| Compound | Symmetry | System | observed | Method | Remark | Result |
|---|---|---|---|---|---|---|
| clean GaP (110) | - | reaction Al (adatom) + Ga (top layer) → Al (top layer) + Ga (adatom) (an adatom's exchange into the top layer), 1.25 nm² cell | - | HSE06-D3(BJ)//r2SCAN+rVV10 | not checked against measurements | net energy change on reaction, ΔE -0.75 eV |
| Ge substitutional at the Ga site of freestanding single-layer GaS | - | - | - | HSE06 | a lower bound, as the guest's own compounds aren't counted; not checked against measurements | ΔE_f, neutral charge state, Ga-rich, Ge supplied by diamond-cubic Ge 2.26 eV; ΔE_f, neutral charge state, S-rich, Ge supplied by diamond-cubic Ge 0.71 eV |
| clean Si(001)-(2×1) surface | - | band of the antisymmetric deformation of SiH3 bonded to Si (2 modes per cell) at the reacting site after the step Si2H6(g) → Si2H5* + H* (at neighbouring atoms of two dimers in one row (bare Si and bare Ge)), 2.4 nm² cell | - | PBEsol | not checked against measurements; the product may have lower forms | out-of-plane IR intensity per cell 57 km/mol |
| AlB2-type VB2 | P6/mmm | - | a = 3.006, c = 3.056 Å | PBEsol | - | lattice constant a 2.981 Å; c 2.9865 Å |
| a-HfO2 slab with 6.7 surface OH per nm² | - | reaction Hf(NMe2)4 → HfC8H24N4(H)* (in which the surface's O-H bond parts, with what it took from the surface in brackets; Hf(NMe2)4 = tetrakis(dimethylamido)hafnium) at a full inhibitor layer of 3-hexyne (bound by hexyne + H* → C6H11*; 2.5 per nm²), 1.19 nm² cell, gas at 10 Pa | - | transition-state theory on HSE06-D3(BJ)//r2SCAN+rVV10 | not checked against measurements; a product has no bond to the surface, and might desorb; one patch of a glass that a learned potential made; the product can fall back, so it assumes a further step that takes 1 s; with estimated vibrations | log10(net TOF / s⁻¹) at 150 °C, without competing reactions -19.6; log10(net TOF / s⁻¹) at 250 °C, without competing reactions -19.8; log10(net TOF / s⁻¹) at 350 °C, without competing reactions -20.0 |
| gaseous Al(N(CH3)2)2(EtCp) | - | 10 Pa in 100 Pa of N2 | - | unimolecular rate theory on PBE0-D3(BJ) | the same calculation in ωB97M-V missed its lab check on main-group rates | lg(k_upper / s⁻¹) at 100 °C, one-step unimolecular decomposition, sum over channels -7.6; lg(k_upper / s⁻¹) at 200 °C, one-step unimolecular decomposition, sum over channels -3.2; lg(k_upper / s⁻¹) at 300 °C, one-step unimolecular decomposition, sum over channels -0.3; lg(k_upper / s⁻¹) at 400 °C, one-step unimolecular decomposition, sum over channels 2.0; lower bound on the temperature at which the total one-step unimolecular decomposition rate reaches 0.01 s⁻¹ 240 °C |
| pair of bare W(110) and, as its reference, amorphous SiO2 with 4.1 OH/nm² | - | initial uptake of tricarbonyl(trimethylenemethane)ruthenium with no inhibitor, precursor at 10 Pa | - | transition-state theory on optB88-vdW//r2SCAN+rVV10 (no better than guessing on published processes) | r2SCAN+rVV10 missed its lab check on sticking probabilities; first steps on ideal surfaces, not a film's selectivity; one patch of a glass that a learned potential made; the reference surface relaxed to a lower form; the slab has a lower form; this approach missed its lab check on selectivity; uptake on W(110) may be too high | log10 uptake rate on W(110) minus log10 uptake rate on SiO2 at 150 °C 4.6 |
| GaCl3 on unpassivated, bare Co(0001) | - | coverage 1.19 per nm², intact | - | rev-vdW-DF2 | the same calculation in r2SCAN+rVV10 missed its lab check; counts from the monomer, though the vapour can be largely dimers; at best metastable, as a reacted form is lower in r2SCAN+rVV10 | energy of adsorption, negative when adsorption is favorable -1.96 eV |
| Ce-alloyed polar Pca2₁ Hf0.5Zr0.5O2 with Ce on 6.25% of cation sites | - | (001) film at -3% biaxial strain, one quasi-random Hf15Zr15Ce2O64 cell | - | r2SCAN | not checked against measurements | a 5.127 Å; b lattice parameter 4.926 Å; lattice parameter c 5.213 Å |
| splitting of Ge(OH)3-OGeH3 (GeO2 model cluster) at the Ge–O bond by H2O2 (its O–O bond remaining unbroken) under aqueous conditions | - | 3 further explicit waters, etchant at 1 mol/L, associative path | - | r2SCAN-D4/SMD//B3LYP-D4 | this method missed its lab check | relative free energy of the product complex (PC) at 25 °C, with the sum of the isolated reactants set to zero 27.4 kJ/mol |
| superlattice of alternating rutile TiO2 and GeO2 layers in the (110) orientation | - | 1 and 3 cation planes in turn, stress-free, space group Pmmm, the ideal rutile cell's axes a ≤ b | - | r2SCAN+rVV10 | not checked against measurements; functionals disagree on whether it's polar; undoped rutile TiO2 comes out much too soft | formal-charge ionic polarization 0.0 μC/cm² |
| complex of one indium vacancy and 2 hydrogen atoms near the a-HfO2/a-In3GaZn2O8 interface | - | 3.2 Å into the amorphous In3GaZn2O8 from interface 1 | - | HISS | one site in one model; the glass itself may hold the carrier; includes a wider rearrangement of the stack; the same calculation in HSE06 missed its lab check | Fermi level above the amorphous In3GaZn2O8 VBM at which charge states +3 and +2 have equal formation energy 0.70 eV |